Computed values

- low-density amorphous InGaZnO₄ (5.53 g/cm³), Ga atom (bonded to 4 O; 2.49 Å from the defect) at interstitial H (charge +1; as a hydroxyl; nearest metals Ga at 2.4 Å, Ga at 2.5 Å, In at 2.7 Å, Ga at 2.8 Å and In at 3.5 Å): HSE06 on r2SCAN geometries (remark: such values missed their lab check; a learned potential made the glass) C_Q(⁷¹Ga) -23.7 MHz